DFT results

formula  symmetry  theory  remark  result
Ti4FeAu3  P4/mmm  LDA  -  average DOS within approximately ±0.2 eV of the Fermi level 1.175 states/eV per atom
Zr2Cu2GeSiSb2  P-4m2  PET-OMat-S (machine-learned potential)  -  modulus of rigidity (Hill average) 40.57 GPa; Young's modulus (Voigt–Reuss–Hill average) 107.6 GPa; elastic constant C11 153.1 GPa; elastic constant C12 88.57 GPa; elastic constant C13 81.55 GPa; elastic constant C33 125.5 GPa
monoclinic Hg2Ge2Sb3P  C2, no. 5  LDA  -  average DOS within approximately ±0.2 eV of the Fermi level 0.067 states/eV per atom
HfMnRhCo  F-43m  PBEsol  without LO-TO splitting  highest phonon wavenumber at q = 0 (without LO–TO splitting) 212 1/cm